crystal  symmetry  case  functional  remark  result
tantalum phosphide TaP  I4_1md  freestanding nanowire (growth direction [100], diameter 2.05 nm), modeled as a periodic Ta35P35 cell of 70 atoms  DFT-r2SCAN  -  bond deficit of the ideal cut normalised to the bulk bond count (r_cut = 3.03 Å) 11 %; proportion of under-coordinated atoms in the unrelaxed, as-cut geometry 33 %
the reaction SiH3N(CH3)2* → N(CH3)2* + SiH3* on Si-terminated CoSi2(111) precovered with 3.4 (EtCp) per nm²  -  1.49 nm² cell  rev-vdW-DF2  this method missed its lab check on clean surfaces' barriers; the layer has a lower arrangement that the search missed  reaction barrier measured from the adsorbed reactant 1.51 eV; transition-state energy relative to the gas-phase reactant 1.12 eV
hafnium zirconium oxide HfZrO4  Pc  gold dopant on a hafnium site (Au_Hf), total spin moment of 0 μB in the -1 charge state and 1 μB in the -2 charge state  DFT-r2SCAN  the host also self-traps holes; such barriers missed their lab check, and real ones can be far lower  classical barrier to hole trapping by the defect in charge state -2, from configuration-coordinate curves 0.47 eV; Marcus barrier for hole capture in charge state -2 0.31 eV
amorphous In-Ga-Zn oxide (In:Ga:Zn = 1:4:1)  -  O atom (bonded to 2 Ga and 1 Zn; 3.39 Å from the defect) at interstitial H (charge +1; as a hydroxyl; nearest metals Ga at 2.5 Å, Ga at 2.5 Å, Ga at 2.8 Å, Ga at 2.8 Å and In at 3.0 Å)  DFT-r2SCAN  not checked against measurements; a learned potential made the glass; without the cell's charged background, about 0.2 eV higher per unit of positive charge; with the core hole its sign may differ  initial-state contribution to the O 1s binding energy shift from the average over O atoms in the defect-free film -0.76 eV; ΔEB(O 1s, initial state) with respect to the same site in the defect-free cell 0.12 eV
SiH3SiH2 adsorbed on Ru(0001) already carrying 5.9 Cl adatoms per square nanometre  -  lateral cell area: 1.02 nm²  rev-vdW-DF2  an adsorbate has partly split  Bader charge on the adsorbate (net) 0.82 e; work function shift upon adsorption 0.16 eV; highest-frequency harmonic mode of the adsorbate 2177 cm-1
gallium phosphide GaP  F-43m  Ga PKA, one 11.9 eV recoil event along [0.34 0.92 -1] in a 144-atom cell at 0 K, 4-fold coordinated by P, launched 49° from the vector to a bonded neighbour, initial line of flight passing 1.0 Å from the Ga atom 3.7 Å ahead  HSE06 on r²SCAN geometries  not checked against measurements  stored defect energy after relaxation 6.54 eV
CHOH adsorbed on Mo(321) precovered with 1.2 C6H6 per nm²  -  1.67 nm² cell  rev-vdW-DF2  this method missed its lab check on clean surfaces; the clean surface's cell may differ in width  weakening of adsorption relative to the clean surface (positive if weaker) 0.05 eV
amorphous ternary oxide containing gallium and zinc in a mole ratio of 2 to 1  -  O atom (neighbours Ga at 1.84 Å (which has 4 O), Zn at 1.92 Å (5 O), Zn at 2.02 Å (4 O), Zn at 2.18 Å (4 O)), non-defective cell, melt-quench realization 6  HSE06 ΔSCF on r²SCAN geometries  not checked against measurements; a learned potential made the glass  O 1s core-level shift (CLS) from the mean O binding energy in the pristine film -0.31 eV
interfacial V in the Cu(111)/Ti-TiN(111) coincidence interface (Ti-terminated TiN)  -  lowest-energy site, one solute atom per 0.66 nm², 4:3 surface unit cell match, twist angle 30°, TiN strain -2.4% and -2.4%  DFT-r2SCAN  an idealized interface, with no sites tried inside the TiN  minimum V-Ti distance from the solute 2.45 Å; minimum V-Cu distance from the solute 2.48 Å; q_Bader of the V solute 0.66 e; Hirshfeld magnetic moment of the vanadium solute 1.79 μB; V_Vor(V solute) 12.8 Å^3
the reaction MoO2Br2* → MoOBr2* + O* on Si-terminated tetragonal MoSi2(112) precovered with 6.5 CH3 per nm²  -  1.24 nm² cell  harmonic transition-state theory on optB88-vdW//rev-vdW-DF2  the same calculation in rev-vdW-DF2 missed its lab check on clean surfaces' barriers; the layer has a lower arrangement that the search missed; the saddle has no imaginary mode on a rigid slab; the surface itself rearranges; the layer rearranges into a higher form than its reference, and a lower one may exist; may include a further rebuilding of the surface; may be too fast, as any rise to the separated fragments isn't counted  log10(sr) at 300 °C, with sr the reactive sticking coefficient without blocking by the layer 0.0
a shorted capacitor of wurtzite Al0.67Sc0.33N (0001) between Pt(111) electrodes  -  8 cation planes thick, ordered alloy with zigzag chains of the rarer cation, fcc Pt strained to fit the film, abrupt single-domain model, with Ti in place of the metal of the electrode's first plane at its top interface, polarized away from the top interface  RPBE on r²SCAN+rVV10 geometries  the same calculation in HSE06 missed its lab check; an electrode reconstructed  electron SBH at the interface on the tail side of the polarization vector 0.49 eV; conduction-band offset from the electrode Fermi level (P toward the interface) 2.05 eV; Φp (P pointing away from the interface) 2.59 eV; φBp at the interface where P points from the film into the electrode 1.02 eV
pristine InAs(110) surface  -  reaction ZnEt2 → ZnEt* + Et* (dissociative adsorption), lateral cell area of 1.57 nm²  transition-state theory on HSE06-D3(BJ)//r²SCAN+rVV10  r2SCAN+rVV10 missed its lab check on barriers  log10 k (s⁻¹) for barrier crossing from the adsorbed state, 100 °C 8.1; log10 k (s⁻¹) for barrier crossing from the adsorbed state, 200 °C 9.0; log10 k (s⁻¹) for barrier crossing from the adsorbed state, 300 °C 9.6; log10 k (s⁻¹) for barrier crossing from the adsorbed state, 400 °C 10.0
amorphous ternary oxide containing gallium and zinc in a mole ratio of 1 to 2  -  O atom (bonded to 1 Ga and 2 Zn at 1.87 to 1.96 Å), non-defective cell, melt-quench realization 5  HSE06 on r²SCAN geometries  such values missed their lab check; a learned potential made the glass  oxygen-17 quadrupolar coupling C_Q 3.69 MHz
α-cristobalite SiO2(101) at a hydroxyl coverage of 4.9 nm⁻² (one OH per silanol Si)  -  reaction In-O-H* + SiCl4 → In-O-SiCl3* + HCl (next cycle's ligand exchange; following O-H* + InMe3 → O-InMe2* + CH4 and then O-InMe2* + H2O → O-InMe(OH)* + CH4 and then O-InMe(OH)* + H2O → O-In(OH)2* + CH4; the grafted In is bonded to one O and one OH of the surface), lateral cell size 1.63 nm²  HSE06-D3(BJ)//r²SCAN+rVV10  not checked against measurements; the starting surface has a lower form  E_ads before reaction (negative = bound) -0.58 eV; overall reaction energy at the most favourable site found (isolated reactants → isolated products) -0.72 eV
bare Cu(100)  -  Cl atom (bonded to 4 Cu of the surface) of reacted Si2Cl6 (split into Cl5Si2 (on Cu) and Cl (on Cu)), coverage 0.99 per nm²  RPBE ΔSCF on r²SCAN+rVV10 geometries  its lab check passed, but had no case like this; other products may be lower  Cl 2p3/2 core-level binding energy (CLBE, Fermi-level reference, aligned to one measured peak) 198.71 eV
near-interface oxygen vacancy in a-La2O3/a-SiO2  -  2-coordinated site (all Si) in amorphous SiO2, 4.4 Å away from interface 1  HISS  one site in one model; includes a wider rearrangement of the stack; not converged with the cell's size; an unsure charge correction; the same calculation in HSE06 missed its lab check  Hubbard U of the defect level, U_eff, with q = +1 as the middle charge state 0.57 eV
Cl substituting for Cu at the (101)[010] symmetric tilt grain boundary in θ-CuAl2  -  solute coverage 1.08 atoms/nm²  DFT-r2SCAN  not checked against measurements; a lower structure of the clean boundary exists  ΔE_seg, most stable site, referenced to the like site in bulk CuAl2 (negative for binding) -1.21 eV
bare Ag(111) surface  -  Mo atom (in Cl4Mo; bonded to 4 Cl, and to 2 Ag of the surface) of the adsorbed product of the step MoCl5 → MoCl4* + Cl*, θ = 0.87 nm⁻²  r²SCAN ΔSCF on r²SCAN+rVV10 geometries  its lab check passed, but had no case like this; may be in another magnetic state; its calibration, in a metal, may not carry over; the product may have lower forms; less sure for a transition metal in a compound  Mo 3d5/2 core-level binding energy (CLBE, Fermi-level reference, aligned to one measured peak) 226.47 eV
an antiparallel bilayer of CdCl2 on SnSe2 sliding from AbC AcB to AbC BaC stacking  -  sites lettered from the bottom, anions in capitals, strained to a common lattice  r²SCAN+rVV10  not checked against measurements  Eb for sliding out of AbC AcB stacking 14.19 meV per unit cell; sliding energy barrier per unit area, starting from AbC AcB stacking 1.126 meV/Å^2; Eb for sliding out of AbC BaC stacking 12.68 meV per unit cell; interlayer shear strength τs out of AbC AcB stacking 250 MPa
single Ni_Si substitution 5.1 Å below the Si-terminated (021) surface of C49-TiSi2  -  lattice constants in the order a < c < b  rev-vdW-DF2  this method missed its lab check on pure metals; the real surface would probably be partly covered by its own adatoms  substitution energy relative to bulk Si and ferromagnetic bulk Ni 0.17 eV
aqueous [Zr(C2H4NO2)(OH)2(H2O)3]⁺  -  pentagonal bipyramidal, singlet, ligand bound by 1 amine N and 1 carboxyl O; ligand, in any protonation state: glycinate  ωB97M-V/SMD//B3LYP-D4 with no outer waters  -  intrinsic atomic orbital partial charge on zirconium 1.71 e; glycinate ligand IAO charge -0.40 e; mean IAO fragment charge per hydroxido ligand -0.44 e; average net charge per water ligand from IAO population analysis 0.19 e; max q_IAO(H) 0.442 e
Si-H bond oxidation by aqueous peracetic acid (Si cluster model Si(SiH3)3-H)  -  single-step oxidation in 1 M etchant, 3 extra water molecules treated explicitly  r²SCAN-D4/SMD//B3LYP-D4  this method missed its lab check  TS free energy vs. isolated reactants (Si-O and H-O made, Si-H and O-O broken, with H transfer) at 25 °C 95.1 kJ/mol
near-interface Ga dangling bond with three As back-bonds at Al2O3/In0.5Ga0.5As(110)  -  0.8 Å into the In0.5Ga0.5As from interface 2, the lower (110) face of In0.5Ga0.5As against Al2O3, total charge +1, reaction: Ga-H + H on an anion → bare Ga + H2  DFT-r2SCAN  one path at one site in one model; an end point may not be fully relaxed; the path dips below its start; not checked against measurements  energy of the reaction's starting state measured from an isolated uncharged dangling bond, H2 in vacuum and a hole at the In0.5Ga0.5As valence-band top -0.91 eV
interstitial H near the Si2N2O/Si(001) interface  -  depth 8.4 Å in Si (interface 1), bonded to 2 Si in charge state +1 and to 1 Si in charge state -1  DFT-r2SCAN  one site in one model; the same calculation in HSE06 missed its lab check  thermodynamic transition level ε(+1/-1) relative to the Si valence band maximum 0.60 eV